Simulation summary

When gaseous TiCp(NMe2)3 (name: (cyclopentadienyl)tris(dimethylamido)titanium) is calculated with ωB97M-V//ωB97X-D3(BJ) (remark: not checked against measurements), the ionisation energy (vertical) is 7.05 eV, the AIE is 6.55 eV, the adiabatic electron affinity is 0.77 eV and the first VDE of the corresponding monoanion is 1.19 eV.

We ran rev-vdW-DF2 on MoO2Cl2* + H* → MoO2Cl* + HCl* on Mo(110) (remark: this method puts whole depositions too far uphill) and found that its reaction energy with each species adsorbed separately is 2.11 eV.

When thiophene adsorbed on non-crystalline Si3N4 with 4.3 surface NH2 and 4.3 surface NH per square nanometer (surface cell area 1.16 nm²) is calculated with transition-state theory on rev-vdW-DF2//r2SCAN+rVV10 (remark: not checked against measurements; one patch of a glass that a learned potential made; the slab has a lower form), the Arrhenius Ea for molecular desorption at 250 °C is 0.38 eV, the log10 of the molecular desorption rate constant in s⁻¹ at 150 °C is 11.2, the log10 of the molecular desorption rate constant in s⁻¹ at 250 °C is 12.0, the log10 of the molecular desorption rate constant in s⁻¹ at 350 °C is 12.6 and the log10 of the molecular desorption rate constant in s⁻¹ at 450 °C is 13.0.

When O on Si's site at the stacking fault on (110) in WSi2 (tungsten silicide) in I4/mmm (R = 1/4[1-11]) is calculated with PBEsol on r2SCAN geometries (remark: not checked against measurements; the reference site may not be converged; a lower structure may be missing), the E_seg at the site nearest the fault plane, negative for binding is -0.548 eV.